DFT results

crystal & symmetry & system & theory & result \\
\hline
Ru2WNbTa2 & Cmmm & ε_[001] = +3%, uniaxial & PET-OMAD-S (machine-learned potential) & volume 16 A^3/atom \\
BaAuAs & P63/mmc & - & r²SCAN-L & volume 28 A^3/atom \\
V$_{2}$CSi & Pmn2$_{1}$ & - & r2SCAN & intrinsic resistivity at 300 K 39 micro-ohm cm \\
SrTiO3 & P21/m & - & PBEsol+DMFT & largest local d moment surviving at long times in the paramagnet 0.022 Bohr magnetons; maximum short-time (τ = 0) d-shell moment 1.197 Bohr magnetons \\